r2SCAN run on silver tantalum oxide (Ag2Ta4O11) [C2/c] finished: mean atomic volume = 12.7 Å3/atom